With RPBE//rev-vdW-DF2, we obtain for the CCCHCHCHCO/Ir(100) adsorption system (remark: the same calculation in rev-vdW-DF2 missed its lab check) a ΔE_form with CH4, H2O and H2 gases as the energy reference of 8.05 eV. With rev-vdW-DF2, we obtain for atomic O on O-precovered Ru(10-15) (11.8 O/nm²) (1.35 nm² surface supercell) (remark: this method missed its lab check on clean surfaces; the layer rearranges into a higher form than its reference, and a lower one may exist; the search may have missed a lower arrangement of the layer) an E_form using H2O gas and H2 gas as references of 0.94 eV and a shift in adsorption energy vs. the clean surface (positive if weaker) of 1.72 eV. Calculations on Al(CH3)2 adsorbed on Al/Rh-terminated RhAl(110) precovered with 3.0 PF3 per nm² (1.01 nm² cell) with rev-vdW-DF2 (remark: this method missed its lab check on clean surfaces) yield a formation energy relative to Al(s), CH4(g) and H2(g) of -0.16 eV and a shift in adsorption energy vs. the clean surface (positive if weaker) of -0.04 eV. With rev-vdW-DF2, we obtain for cyclo[CCCH2CHCHCHCHCH](ads) on Rh(100) (remark: this method missed its lab check) an E_form using CH4 gas and H2 gas as references of 6.89 eV.